First-principles data

Within DFT (r2SCAN), the O atom (of those within 4 Å) whose 1s level changes most at an O vacancy holding one H (charge -1; with two electrons trapped on metals) in amorphous In-Ga-Zn oxide (In:Ga:Zn = 10:1:1) (remark: such values missed their lab check; a learned potential made the glass; most sites may ionize in a larger cell; some sites include a lasting rearrangement of the glass; most sites are probably less stable than at charge +1) is found to have a 9-site mean of the magnitude of C_Q = eQV_zz/h for O-17 of 3.84 MHz, a smallest absolute ¹⁷O quadrupole coupling constant C_Q among 9 sites of 0.68 MHz, a maximum magnitude of the ¹⁷O quadrupolar coupling constant C_Q over 9 sites of 6.28 MHz and a 1σ spread in the magnitude of C_Q(¹⁷O) across 9 sites of 1.71 MHz.
free-standing 1T-HfS₂ ML with O₂ in place of one S atom was studied in dielectric-dependent range-separated hybrid r²SCAN (remark: the same atoms are lower as another defect; such values missed their lab check), where its (+2/0) defect level above the top of the valence band equals 0.38 eV, its (+2/0) defect level below the bottom of the conduction band equals 2.67 eV and its (+2/0) charge transition level relative to the vacuum level equals -7.11 eV.
Within HSE06 on r²SCAN geometries, an H atom (neighbours In at 1.78 Å (which has 4 O); nearest O at 2.45 and 2.47 Å) at an O vacancy holding one H (charge 0; as H on metal; the missing O was bonded to 2 In and 2 Zn; nearest metals In at 2.0 Å, Zn at 2.0 Å, In at 2.2 Å, Zn at 2.7 Å and Ga at 3.6 Å) in amorphous 5:1:6 indium-gallium-zinc oxide (remark: a learned potential made the glass; this form is never the stable one in HSE06) is found to have a s contribution to the local spin moment in the PAW sphere of 0.016 electrons.
Within LAK on r²SCAN geometries, a Zn atom (bonded to 4 O; 2.58 Å from the defect) at interstitial H (charge -1; as H on metal; nearest metals Zn at 1.6 Å, Zn at 1.7 Å, Zn at 2.6 Å, Zn at 2.6 Å and Zn at 2.8 Å) in a-InZnO (In:Zn = 1:3) (remark: such values missed their lab check; a learned potential made the glass; usually not the lowest form at this charge; includes a lasting rearrangement of the glass) is found to have a C_Q(⁶⁷Zn) of -22.1 MHz.
dissociation of adsorbed OSiO into SiO* and O* on Si-terminated NiSi₂(111) was studied in rev-vdW-DF2, where its oxygen-silicon distance in the activated complex (bond being broken) equals 2.89 Å, its imaginary frequency of the transition state (magnitude, rigid slab) equals 188 cm^-1, its net Bader charge of the adsorbate at the transition state equals -1.91 e and its ZPE correction to the forward barrier equals -0.06 eV.
Within LDA on r²SCAN+rVV10 geometries, the 180° DW on (101̄0) in wurtzite-type GaN (zigzag polarity-inversion boundary (IDB*), -4% strain along both axes perpendicular to the polar axis) (remark: not checked against measurements) is found to have a domain wall energy per unit area of 434.3 mJ/m² and a domain-wall motion barrier per unit wall area of 818.4 mJ/m².
Within LAK on r²SCAN geometries, a Ga atom (bonded to 5 O; 2.99 Å from the defect) at interstitial H (charge -1; as H on metal; nearest metals Ga at 1.6 Å, Zn at 1.7 Å, Ga at 2.5 Å, Ga at 3.0 Å and In at 3.0 Å) in amorphous 2:3:1 indium-gallium-zinc oxide (remark: such values missed their lab check; a learned potential made the glass; usually not the lowest form at this charge; includes a lasting rearrangement of the glass) is found to have a ⁷¹Ga quadrupole coupling constant (C_Q) of -9.0 MHz.
Within RPBE ΔSCF on r²SCAN+rVV10 geometries, a C atom (bonded to 3 H and C; one of 3 alike) of intact adsorbed tBuCOOH on Ru(0001), with a quarter layer of O in hcp hollows (2×2) (coverage 0.99 per nm²) (remark: not checked against measurements; the hole is probably overscreened in this small cell; a charge-transfer final state, so the main line may lie higher) is found to have a core-level C 1s binding-energy shift (relative to C bonded to 3 H and C in gaseous tBuCOOH, after adding the adsorbate-free surface's work function) of 0.13 eV.
F on O's site next to N on O's site in InGaZnO4 (space group P2/m) (with its cations ordered, in its lowest form at each charge) was studied in DD-r²SCAN (remark: the pair may not be bound; the supercell may bias an open shell's anisotropy; not checked against measurements), where its strain derivative of the defect formation energy, dE_f/dε, for biaxial tension in the (001) plane, q = +3, EF at the VBM equals 90 meV/% and its strain coefficient of the formation energy for uniaxial stress along [100], tension positive, charge state q = +3, EF = VBM equals -4 meV/%.
Re(Ga) in β-gallium(III) oxide (space group C2/m, No. 12) (4i Wyckoff site, 6 O neighbours, mean distance 2.00 Å, most favourable growth conditions, Δμ_Re = 0 eV and Δμ_Ga = -1.52 eV relative to the elemental phases) was studied in r²SCAN with HSE06 band edges (remark: an unsure finite-size correction; not checked against measurements), where its E_form at the VBM (q = +4) equals -5.38 eV and its E_form at the VBM (q = +3) equals -5.00 eV.
a free-standing (112) film of 8 cation layers cut from tetragonal (P42/nmc) Hf0.5Zr0.5O2 (indexed on a 3.6 × 3.6 × 5.2 Å cell, Hf and Zr in alternate planes, with 4 H2O taken up on each face per 37 Å² cell) was studied in r²SCAN+rVV10 (remark: not checked against measurements; it may have no barrier to the lower form; sensitive to the arrangement of H; only metastable; the k-mesh can miss a band edge), where its EA (bulk band edge, mean of both faces) equals 1.51 eV.
Within optB88-vdW//r²SCAN+rVV10, (cyclopentadienyl)tris(dimethylamido)hafnium adsorbed on a full inhibitor layer of aniline (bound by aniline → C6H6N* + ½ H2; 5.4 per nm²) on bare Cu(111) (1.48 nm² cell) (remark: not checked against measurements) is found to have an adsorption energy of the intact molecule, negative when bound of -0.79 eV.
Ti(Ge) in diamond-cubic germanium (space group Fd3̄m, No. 227) (neutral defects, 1 × 10²⁰ cm⁻³, 300 K, RTA) was studied in PBEsol (partly with r²SCAN force constants) + T-matrix and Boltzmann transport (remark: the same calculation in r2SCAN missed its lab check; from a small supercell, whose images affect the defect strongly; the host's gap nearly or wholly closes in this functional), where its vibrational frequency below which modes carry 50% of the phonon heat flux equals 0.92 THz and its phonon mean-free-path threshold below which 50% of heat conduction occurs equals 550 nm.
RbAu3Ga2 (space group Pnma) (r2SCAN structure, axes b < c < a) was studied in r²SCAN + Boltzmann transport with a constant mean free path (remark: this method missed its lab check; the bands' parts of the mean Hall coefficient nearly cancel, so unequal scattering could change even its sign; so anisotropic that a polycrystal's value can lie far from the mean), where its low-field ordinary Hall constant at 295 K for a field applied along the a direction (positive if hole-like) equals -13.4 ×10⁻¹⁰ m³/C, its weak-field ordinary Hall coefficient at 295 K with the magnetic field along the b axis equals 22.8 ×10⁻¹⁰ m³/C, its low-field ordinary RH (295 K, H ∥ c) equals 4.53 ×10⁻¹⁰ m³/C and its ordinary ⟨RH⟩ (295 K, B → 0, orientation average) equals 4.64 ×10⁻¹⁰ m³/C.
A surface W atom (bonded to H and 10 W, and to N and Zr of the adsorbate; level with the adsorbate-free surface's top heavy atom) beside reacted Zr(NMe2)4 (split into C8H23N4Zr (on W) and H (on W)) on bare W(110) (coverage 0.88 per nm²) was studied in RPBE ΔSCF on r²SCAN+rVV10 geometries (remark: its lab check passed, but had no case like this; other products may be lower), where its Fermi-referenced W 4f7/2 XPS binding energy calibrated to a single measured peak equals 31.29 eV and its EB(W 4f7/2) − EB(substrate W 4f7/2) equals -0.10 eV.
Within harmonic transition-state theory on RPBE//rev-vdW-DF2, the decomposition of chemisorbed or physisorbed NHN to surface-bound N₂ and H on N/Ti-terminated TiN(100) (remark: the saddle is mainly another motion than the bond's breaking) is found to have a log10(kf/s⁻¹) at 200 °C of 9.4, a log10(kf/s⁻¹) at 300 °C of 10.2, a log10(kf/s⁻¹) at 400 °C of 10.7 and a 300 °C reverse rate constant per site at unit coverages, log10(k/s⁻¹) of 1.4.
the gas-phase dissociation Mg(NMe2)2 → Mg(NMe2) + NMe2 was studied in PBE0-D3(BJ)//ωB97X-D3(BJ) (remark: not checked against measurements), where its ΔE_diss(0 K) equals 2.63 eV.
Within rev-vdW-DF2, Al(N(CH3)2)(acac) adsorbed on Al-terminated RuAl(100) (acac: acetylacetonate) is found to have a Bader charge on the adsorbate (net) of -1.23 e, a change in work function due to adsorption of one adsorbate per 1.61 nm² of -0.33 eV and a wavenumber of the stiffest harmonic adsorbate mode of 3048 cm^-1.
Within r²SCAN+rVV10, a free-standing (011) film of 8 cation layers cut from polar orthorhombic (Pca21) ZrO2 (polar axis c, at -3% biaxial strain, bare, faces named by its polarization as cut) (remark: this method missed its lab check; the film left that phase as it relaxed, and what it became depends on the search) is found to have a relaxation of the metal-layer spacing d_1,2 compared with the bulk crystal (first layer on the positive side of the polarization) of -32.8 %, a relaxation of the metal-layer spacing d_2,3 compared with the bulk crystal (first layer on the positive side of the polarization) of 34.4 %, a relaxation of the metal-layer spacing d_3,4 compared with the bulk crystal (first layer on the positive side of the polarization) of -24.4 %, a relaxation of the metal-layer spacing d_4,5 compared with the bulk crystal (first layer on the positive side of the polarization) of 28.3 %, a relaxation of the metal-layer spacing d_5,6 compared with the bulk crystal (first layer on the positive side of the polarization) of -24.5 % and a relaxation of the metal-layer spacing d_6,7 compared with the bulk crystal (first layer on the positive side of the polarization) of 34.4 %.
The band of the antisymmetric Si-Cl stretch of Cl bonded to Si (one mode per cell) at the reacting site after the step SiH2Cl2(g) → SiHCl2* + H* (at two bonded surface atoms (bare Ge and bare Ge)) on otherwise hydrogen-covered silicon (110) face (1.3 nm² surface cell) was studied in rev-vdW-DF2 (remark: not checked against measurements; the product may have lower forms), where its integrated IR absorption intensity per cell, polarised along the surface normal equals 0.0 km/mol.
silicon-doped Pca2_1 ZrO₂ (6.25% of cation sites) with the dopants filling neighbouring cation planes perpendicular to the polar c axis successively (relaxed lattice, Zr₃₀Si₂O₆₄ simulation cell) was studied in hybrid DFT (HSE06) (remark: not checked against measurements), where its calculated energy band gap (counting any defect levels) equals 5.35 eV.
Within r²SCAN on HSE06 geometries, Al on Hf's site next to interstitial H in monoclinic HfO2 (space group P21/c) (charge +1, spin 1/2, about C1 symmetry, nucleus: O with 1 Al at 1.99 Å and 3 Hf at 2.21 to 2.61 Å, 2.47 Å from the atom with the most spin) (remark: a lower, rearranged state exists) is found to have a ¹⁷O CQ of -2.30 MHz and a site spin magnetisation (Voronoi-cell integration) of 0.132 electrons.
Sc-doped GaN in the planar-constrained layered hexagonal phase (41.7% overall cation substitution, dopants only in every other (0001) plane) (relaxed lattice, Ga₂₈Sc₂₀N₄₈ simulation cell) was studied in r²SCAN+rVV10 (remark: not checked against measurements), where its total energy relative to the wurtzite structure equals 152.5 meV per formula unit.
Mn on Si's site in GeSi3 (space group P-4m2) (an ordered alloy, on the 2g site with 2 Si + 2 Ge neighbours at a mean 2.38 Å) was studied in hybrid DFT (HSE06) (remark: this method missed its lab check on levels), where its zero-phonon line for electron capture in charge state 0 equals 0.47 eV.
The reaction W(CO)6 → W(CO)5* + CO (neutral ligand's displacement) on α-cristobalite SiO₂(101) with 4.9 Q3 silanols (single Si-OH) per nm² (1.63 nm² supercell) was studied in r²SCAN+rVV10, where its transition-state interatomic distance of the W–O bond made in the reaction equals 2.66 Å, its TS bond length of the W–C bond that is cleaved equals 2.65 Å and its lower limit of the transition-state imaginary frequency equals 127 cm^-1.
Within rev-vdW-DF2, a 5-layer stack of MoS2 in AbA BcB CbC BcB AbA stacking (atomic planes listed from the bottom, A/B/C for anions and a/b/c for cations) (remark: not checked against measurements) is found to have a difference in mean electrostatic potential at the atomic sites (layer 2 minus layer 1, counted from the bottom) of -53.1 mV, a difference in mean electrostatic potential at the atomic sites (layer 3 minus layer 2, counted from the bottom) of -1.5 mV, a difference in mean electrostatic potential at the atomic sites (layer 4 minus layer 3, counted from the bottom) of 1.5 mV and a difference in mean electrostatic potential at the atomic sites (layer 5 minus layer 4, counted from the bottom) of 53.1 mV.
MgIn3 (space group Pm-3m) was studied in TASK (remark: not checked against measurements), where its product of bulk resistivity and electron mean free path, ρ₀λ, for constant mean free path equals 10.3 ×10⁻¹⁶ Ω m².
the reaction cyclo[C(CH3)(SiI)CHCHCHCH]* → (MeCp)* + SiI* on Si-terminated ZrSi2(021) (axes c < a < b) was studied in RPBE//rev-vdW-DF2, where its ETS − EIS, with the adsorbed reactant as initial state equals 0.17 eV.
Within rev-vdW-DF2, N₂ adsorbed on the Co/Si-terminated CoSi₂(110) surface (remark: this method missed its lab check) is found to have a ΔE_ads (negative for stable adsorption) of -0.66 eV and a formation energy relative to NH₃(g) and H₂(g) of 1.03 eV.
dual cation-doped m-ZrO₂ (P21/c) with Gd on 6.25% and Si on 3.12% of cation sites and charge-compensating vacancies on 1.56% of O sites (cell and ions relaxed to zero stress, single Zr₂₉Gd₂SiO₆₃ SQS cell) was studied in r²SCAN+rVV10, where its effective coordination of O atoms equals 3.2 and its d_mean(O), bond length equals 2.110 Å.
the F_O defect in a-In-Ga-Zn-O with a cation ratio of In:Ga:Zn = 2:1:2 (on a threefold-coordinated O site with Ga (1.78, 1.91 Å) and In (2.15 Å) neighbors in the pristine host) was studied in DFT (r2SCAN) (remark: a learned potential made the glass; not checked against measurements; one site in one model; in a larger cell the conduction band may take its electrons), where its (+1/−1) defect level below the bottom of the conduction band equals -1.37 eV.
NO on Rh(211) (supercell area of 1.07 nm²) was studied in RPBE//rev-vdW-DF2, where its ΔE_ads per adsorbate (mean, 0.9 nm^-2, negative = exothermic) equals -2.37 eV, its ΔE_ads per adsorbate (mean, 3.7 nm^-2, negative = exothermic) equals -2.30 eV, its ΔE_ads per adsorbate (mean, 5.6 nm^-2, negative = exothermic) equals -2.17 eV, its ΔE_ads per adsorbate (mean, 7.5 nm^-2, negative = exothermic) equals -2.05 eV, its ΔE_ads per adsorbate (mean, 9.4 nm^-2, negative = exothermic) equals -1.90 eV and its ΔE_ads per adsorbate (mean, 11.2 nm^-2, negative = exothermic) equals -1.78 eV.